Computed values

When OsScB2 (Pnma) is calculated with DFT (r2SCAN), the calculated bandgap energy is 0.0 eV. When it is measured, the band gap is 0 eV (B2LuRu type, a metal, no gap). When NiPd6Cu5 (Cmmm) is calculated with DFT (r2SCAN), the density of electronic states at εF is 0.33 per eV per atom. When BaCuSn2Se4 (Cmcm) is calculated with hybrid DFT (HSE06), the calculated bandgap energy is 0.0 eV. When Cs2RbSn2Br7 (I4/mmm) is calculated with r2SCAN+rVV10 shifted to the HSE06 gap, the calculated offset of the absorption onset above the band gap is 0.00 eV, the direct absorption onset at α = 10 μm⁻¹ is 2.05 eV, the direct absorption coefficient at 589 nm is 11 per μm and the ideal PCE at 0.5 μm absorber thickness (direct transitions only) is 33.4 %. We ran DFT (r2SCAN) on the 119Sn Mössbauer effect in Sn2PdRhSr (I-4m2) and found that its δIS (Sn, rel. to CaSnO3 or SnO2) is 1.82 mm/s, its ΔEQ(Sn) is -0.89 mm/s, its electric field gradient Vzz at Sn is 9.74 ×10²¹ V/m² and its electric field gradient asymmetry η at the tin nucleus is 0.78. We ran r2SCAN+rVV10 on C12H36Br2P4Tc (I-42m) and found that its Tc 4d PDOS per atom integrated over occupied states is 6.2, its Tc 4d-band center vs. VBM (occupied states) is -1.96 eV, its C 2p PDOS per atom integrated over occupied states is 3.6, its P 3p PDOS per atom integrated over occupied states is 2.9, its H 1s PDOS per atom integrated over occupied states is 0.6 and its H 1s-band center vs. VBM (occupied states) is -6.57 eV. We ran DFT (r2SCAN) on SnGa9Mg2 (P4/mmm) and found that its Ga 4s PDOS at EF (states/eV/Ga atom) is 0.11, its Ga 4p PDOS at EF (states/eV/Ga atom) is 0.27, its Sn 5s PDOS at EF (states/eV/Sn atom) is 0.098 and its Sn 5p PDOS at EF (states/eV/Sn atom) is 0.31. We ran DFT (r2SCAN) on CrNi2Pt9 (P4/mmm) and found that its electric field gradient Vzz at Cr is 0.16 ×10²¹ V/m², its electric field gradient asymmetry η at the chromium nucleus is 0.00, its abs(CQ) for Cr is 0.591 MHz and its highest pure quadrupole resonance frequency of chromium is 0.296 MHz. When Ni5SrB2 (Immm) is calculated with DFT (r2SCAN), the imaginary part of the interband dielectric function at 3 eV is 12 and the imaginary part of the interband dielectric function at 5 eV is 4.8. We ran r2SCAN+rVV10 shifted to the HSE06 gap on Ag2CeRb2Te4 (C2/m) and found that its n∞ is 2.81, its high-frequency dielectric constant is 7.87, its optical constant n at 589 nm is 2.81, its birefringence Δn at long wavelengths is 0.418, its birefringence at 589 nm is 0.291 and its direct absorption onset at α = 1 μm⁻¹ is 1.05 eV. We ran DFT (r2SCAN) on CuCo2La (R-3m) and found that its La 5d PDOS per atom integrated over occupied states is 2.3, its occupied La 5d band centre relative to EF is -2.34 eV, its La 4f PDOS per atom integrated over occupied states is 0.2, its occupied La 4f band centre relative to EF is -1.82 eV, its Co 3d PDOS per atom integrated over occupied states is 7.8 and its occupied Co 3d band centre relative to EF is -2.35 eV. When Ru4Cu3O12 (Im-3) is calculated with r2SCAN+U, the L* value is 62, the colour parameter a* is 2, the CIELAB b* is -5 and the C*ab is 5.